{"formula": "Re2O5", "sg": "P2/m", "case": "no spin", "xc": "r²SCAN", "mean atomic volume [Å³ per atom]": 12}
{"formula": "TlSe-type InGaSe2", "xc": "rev-vdW-DF2", "computed band gap [eV]": 0.0}
{"formula": "HfBeSi", "sg": "P6_3/mmc", "case": "element: Hf", "xc": "PBEsol, harmonic", "PBEsol frequency of the lowest zone-center optical mode (imaginary given as negative) [1/cm]": 133, "PBEsol wavenumber of the highest mode at q = 0 with no LO-TO correction [1/cm]": 689, "lowest cell-doubling zone-boundary phonon frequency from PBEsol (imaginary frequencies given as negative) [1/cm]": 90, "most negative imaginary-mode wavenumber calculated with the PBEsol functional (0 if none) [1/cm]": 0, "PBEsol highest phonon frequency ω_max [1/cm]": 723, "PBEsol mean phonon frequency ⟨ω⟩ [1/cm]": 345}
{"formula": "La2CBr", "sg": "P6_3/mmc", "xc": "r²SCAN", "mean atomic volume [Å³ per atom]": 25}
{"formula": "sodium bismuth titanate (NaBiTi2O6)", "sg": "Pc", "xc": "r²SCAN", "density [g/cc]": 5.99, "E_compound − E_competing phases [meV per atom]": 2, "cohesive energy (E_coh) [eV per atom]": 5.63, "experimental value": "Na0.5Bi0.5TiO3 (alloy, rhombohedral perovskite, R3c): density = 6.01 g/cm³ (ceramic, X-ray density, powder XRD Rietveld)"}
{"formula": "LiSc2O3", "sg": "P-3m1", "xc": "PBEsol", "heat of formation [eV per atom]": -3.0}
{"formula": "ThRh2Ge2", "sg": "I4/mmm", "xc": "PBEsol", "bulk resistivity at room temperature [μΩ cm]": 28}
{"formula": "YRh2B2C", "sg": "I4/mmm", "xc": "isotropic Eliashberg theory in PBEsol", "isotropic Eliashberg Tc [K]": 0.2}
{"formula": "AlGeSe", "sg": "P2/m", "xc": "HSE06+D3", "computed band gap [eV]": 1.3}
{"formula": "WMoO6", "sg": "P21", "xc": "r2SCAN+rVV10", "density [g/cc]": 6.06, "cohesive energy (E_coh) [eV per atom]": 6.14}
{"formula": "CuZn4AsTe3", "sg": "P6_3mc", "xc": "HSE06+D3", "computed band gap [eV]": 1.2}
{"formula": "TbSc4S5", "sg": "P6_3/mmc", "xc": "r²SCAN", "bulk modulus [GPa]": 104}